Simulation summary

* PbSrInSbO6 (space group F-43m): PBEsol (remark: without LO-TO splitting) maximum zone-center phonon frequency (no LO-TO splitting) 803 cm⁻¹
* Ni3Ag2PtCu9 (space group Cm): PET-OMat-S (machine-learned potential) (remark: without LO-TO splitting) maximum zone-center phonon frequency (no LO-TO splitting) 258 cm⁻¹
* Cu2NiAl3 (space group P4/mmm): PBEsol (remark: without LO-TO splitting) maximum zone-center phonon frequency (no LO-TO splitting) 370 cm⁻¹
* CoPtFe$_6$ (space group P$\bar{6}$m2): EAM (force field) (remark: not the ground state; without LO-TO splitting) maximum zone-center phonon frequency (no LO-TO splitting) 283 cm⁻¹